First-principles data

Formula & Space group & System & Functional & Result \\
\hline
GeZrO4 & Pc & on the lattice of HfZrO4 & DFT-PBEsol & mean distance to the nearest neighbour 1.926 Å; mean distance from the Ge site to its 7 nearest neighbours 2.144 Å \\
CoPdTe4 & P2/m & -2.4% biaxial strain in the (001) plane, other dimensions held & DFT (LDA) & mean distance to the nearest neighbour 2.514 Å; shortest distance from Co to its first shell of neighbours 2.488 Å; longest distance from Co to its first shell of neighbours 2.494 Å \\
LaYRu$_{4}$As$_{4}$ & C2/m & on the lattice of LaYRu4P4 & DFT-PBE & mean distance to the nearest neighbour 2.521 Å; mean distance from the As site to its 5 nearest neighbours 2.402 Å \\
B$_{2}$NAs & P$\bar{6}$m2 & on the lattice of B2NP & rev-vdW-DF2 & mean distance to the nearest neighbour 1.687 Å; mean distance from the As site to its 3 nearest neighbours 1.687 Å \\